Computed values

| compound | space group | case | functional | result |
|---|---|---|---|---|
| HfFe5 | No. 216 | at a pressure of 2.5 GPa | optPBE-vdW | density of states within about 0.2 eV of the Fermi level 0.857 states/eV per atom; spin polarisation near the Fermi level -23.43 %; largest spin moment on one atom 2.787 μB |
| MgTi2Mo | No. 123 | - | r²SCAN | volume 18 Å³ per atom |